At the DD-RSH-CAM level, vanadium (V, which isn't a vacancy) on Li's site in ferroelectric LiTaO3 [R3c] (remark: a charge may not be stable; less sure for a partly filled d or f shell; this method missed its lab check) shows a trap level E_t − E_v (0/+) of 6.08 eV and a trap depth E_c − E_t (0/+) of 0.46 eV.
According to CCSD(T)//ωB97X-D3(BJ), the gas-phase ion-pair formation e⁻ + Ta(NtBu)Cl → TaCl⁻ + NtBu⁺ (rearranged) + e⁻ (remark: not checked against measurements; includes a large, rough spin-orbit shift) has an E_th (thermochemical, 0 K) of 11.05 eV.
According to a mean-field microkinetic model on r²SCAN+rVV10//rev-vdW-DF2 (worse than guessing on published processes), thermal ALD of HfSi on Si-terminated HfSi(210) (axes b < c < a) from HfF4, then SiHCl3, then H2 (doses: 10 Pa for 2 s then 100 Pa for 10 s then 100 Pa for 10 s, with 5 s purges) (remark: this model missed its lab check; some by-products' volatility is assumed; self-limited growth) has a net per-cycle Hf growth at 400 °C of 0.17 atoms/nm² and a net per-cycle Si growth at 400 °C of 0.17 atoms/nm².
According to ωB97M-V//ωB97X-D3(BJ), the gas-phase reaction Al(CH3CH(CH3)O)(CH3)2 + Si(O)(OSiH3)2 → Al(OSi(OSiH3)2(OCH(CH3)2))(CH3)2 (second reactant: a molecular model of a silanone, which is an Si=O; surface modeled: silica) (remark: not checked against measurements; the new group bends back onto the metal, which a surface may not allow; the bond is only partly broken in the product) has a free enthalpy of reaction Δ_rG at 300 °C and 1 bar of -235.6 kJ mol⁻¹ and a free enthalpy of reaction Δ_rG at 400 °C and 1 bar of -214.1 kJ mol⁻¹.
According to hybrid DFT (HSE06), interstitial H near the Ge(111)/GeO2 interface (5.8 Å inside a-GeO2 from interface 1, O coordination number 1 (q = +1) and 1 (q = -1)) (remark: one site in one model; the H stays a proton, with its electrons on the stack's own atoms; this method missed its lab check) has an a_iso (73Ge, atom with the most spin, q = 0) of -663.9 MHz.
At the PBEsol with a finer k-mesh on r²SCAN+rVV10 geometries level, a polar Pca2_1 Hf0.5Zr0.5O2(001) slab between the (110) faces of two molybdenum electrodes shorted together (8 cation planes thick, ordered alloy, bcc Mo strained to fit the film, abrupt single-domain model, polarization counted from cubic fluorite, with Mo in place of all the outermost cations and 1 O added for each outermost cation at its top interface) (remark: not checked against measurements; an energy is sensitive to spin) shows an areal energy difference ΔE/A (polarised up minus polarised down) of -1.02 J/m².
At the DFT (r2SCAN) level, an ordered alloy formed by replacing 1 out of every 16 Ge atoms with Be in germanium (Ge) [Fd-3m, No. 227] (electrically neutral F-43m cell of Ge15Be, shear loading along [11-2] on (111), fully relaxed apart from the imposed shear) shows a Cauchy shear stress at 1.4% shear strain of 0.51 GPa, a Cauchy shear stress at 3.5% shear strain of 1.17 GPa, a Cauchy shear stress at 7% shear strain of 2.13 GPa, a Cauchy shear stress at 10.5% shear strain of 3.07 GPa, a Cauchy shear stress at 14% shear strain of 3.95 GPa and a Cauchy shear stress at 17.5% shear strain of 4.77 GPa.
According to RPBE on rescaled rev-vdW-DF2 geometries, outward hopping of B atoms at the TiSi(210) surface with Si/Ti termination (axes b < c < a, 1.0 B atoms/nm², from its most stable site 2.15 to 4.3 Å deep to that up to 2.15 Å deep) (remark: not checked against measurements) has an overall activation energy (no ZPE) of 1.80 eV.
According to DFT (r2SCAN), a Mo atom occupying a Si lattice site in silicon carbodiimide nitride (Si2CN4) [Aea2, No. 41] (remark: this charge state isn't settled) has a Q_Bader(Mo), q = -2 of 1.67 e.
At the DFT-PBEsol level, perovskite-phase BaTiO3 with Ca occupying 2 of the Ba sites and Hf occupying 2 of the Ti sites in 8 formula units (one SQS configuration, stress-free cell, SG Cm, axes ordered a ≤ b ≤ c (pseudocubic), single domain, 0 K, fixed strain) (remark: the same calculation in r2SCAN+rVV10 missed its lab check; functionals disagree over twofold along one direction; the cell is polar, so this may be a frozen ferroelectric's response; its symmetry isn't settled) shows a smallest principal component of the static permittivity tensor of 23.7, an intermediate principal static dielectric constant of 65.0 and a maximum static dielectric eigenvalue ε_max of 69.0.
At the PW6B95-D3(BJ)//ωB97X-D3(BJ) level, the protolysis reaction Ti(CH3)Cl3(g) + CH3CH(CH3)OH(g) → Ti(CH3CH(CH3)O)(CH3)Cl2(g) + HCl(g) (remark: the same calculation in ωB97M-V missed its lab check on transition metals' reaction enthalpies) shows a Δ_rH(298 K) of -11.3 kJ mol⁻¹.
According to rev-vdW-DF2, the reaction Rh(CH2CHCH2)(CO)2* + O* → Rh(CH2CHCH)(CO)2* + OH* on Rh(211) precovered with 7.5 O per nm² (1.07 nm² cell) (remark: this method missed its lab check on clean surfaces' barriers; the layer rearranges into a higher form than its reference, and a lower one may exist; it binds differently on the clean surface) has a coverage-induced shift of the transition-state energy from its clean-surface value, both relative to the gas phase of 2.46 eV.